At the CAM-B3LYP level, Zn<sub>3</sub>SiSe<sub>2</sub>F<sub>6</sub> [#164] (on the lattice of Zn3SiS2F6) shows a calculated E<sub>g</sub>^dir of 7.098 eV.
According to HSE06 hybrid DFT, GeSiCSn [#24] (-1% uniaxial strain along [010]) has a calculated E<sub>g</sub>^dir of 1.382 eV, a hole effective mass m<sub>h</sub>* harmonically averaged over directions of 0.255 m₀, an E(ε) − E(0) of 0.879 meV per atom and a σ (uniaxial, tension positive) of -1.547 GPa.
At the HSE06+D3(BJ) level, As2S2Se [R-3m] (on the lattice of Sc2S2Se) shows a calculated E<sub>g</sub>^dir of 1.209 eV and a hole effective mass m<sub>h</sub>* harmonically averaged over directions of 0.493 m₀.
At the r2SCAN+D3(BJ) level, C<sub>20</sub>H<sub>16</sub>Br<sub>2</sub> [#2] shows a calculated E<sub>g</sub>^dir of 3.404 eV.